When the β-(Al₀.₇₅Ga₀.₂₅)₂O₃/β-Al₁.₅In₀.₂₅Ga₀.₂₅O₃ heterojunction, coherently strained to (2̄01)-oriented β-Al₁.₅In₀.₂₅Ga₀.₂₅O₃ is calculated with a dielectric-dependent hybrid with spin–orbit coupling (remark: this method failed a lab check: barrier for holes), the VBO (β-(Al0.75Ga0.25)2O3 relative to β-Al1.5In0.25Ga0.25O3) is -0.267 eV.

When the InAlN (In fraction 0.125)/AlGaN (Al fraction 0.0625) heterojunction, coherently strained to (0001)-oriented GaN is calculated with HSE06 with spin–orbit coupling (remark: this method failed a lab check: barrier for holes), the VBO (In₀.₁₂₅Al₀.₈₇₅N relative to Al₀.₀₆₂₅Ga₀.₉₃₇₅N) is -0.416 eV.

When the Ba₀.₅Sr₀.₅Hf₀.₅Sn₀.₅O₃/Ba₀.₅Pb₀.₅Zr₀.₇₅Ge₀.₂₅O₃ heterojunction, coherently strained to (001)-oriented Ba₀.₅Sr₀.₅Hf₀.₅Sn₀.₅O₃ is calculated with a dielectric-dependent hybrid with spin–orbit coupling, the VBO (Ba₀.₅Sr₀.₅Hf₀.₅Sn₀.₅O₃ relative to Ba₀.₅Pb₀.₅Zr₀.₇₅Ge₀.₂₅O₃) is -0.875 eV, the calculated band gap of Ba₀.₅Sr₀.₅Hf₀.₅Sn₀.₅O₃ is 6.613 eV and the calculated band gap of Ba₀.₅Pb₀.₅Zr₀.₇₅Ge₀.₂₅O₃ is 4.505 eV.

When the LaAlO₃/CaTiO₃ heterojunction, coherently strained to (001)-oriented CaTiO₃ is calculated with a dielectric-dependent hybrid with spin–orbit coupling, the VBO (LaAlO₃ relative to CaTiO₃) is -0.091 eV, the calculated band gap of LaAlO₃ is 5.590 eV and the calculated band gap of CaTiO₃ is 3.919 eV.